r2SCAN molecular dynamics run on pristine Ge(100) in the p(2×2) buckled-dimer reconstruction after an uptake of 9.4 Cl atoms nm⁻², recoil ejection of GeCl3 from the surface, individual trajectory after a 2.729 eV surface-normal kick toward the vacuum on GeCl3 as a whole, linked to the slab by 1 Ge–Ge bond, its Ge located 1.39 Å below the uppermost atom, 1.28 nm² cell at 0 K (remark: may be off, as the trajectory didn't conserve energy well) finished: magnetic moment within the GeCl3's atomic spheres (at 34.08 fs) = 0.00 μB, magnetic moment within the GeCl3's atomic spheres (at 69.81 fs) = 0.00 μB, magnetic moment within the GeCl3's atomic spheres (at 114.46 fs) = 0.00 μB, magnetic moment within the GeCl3's atomic spheres (at 185.91 fs) = 0.50 μB, magnetic moment within the GeCl3's atomic spheres (at 315.41 fs) = 0.65 μB